According to r2SCAN, S-doped Σ9 (114)[1-10] symmetric tilt grain boundary in bcc W (one solute atom per 0.85 nm²) (remark: not checked against measurements) has a segregation energy to the free surface, referenced to a substitutional solute in bulk W, most favourable site on either fracture surface (negative favours segregation) of -6.32 eV.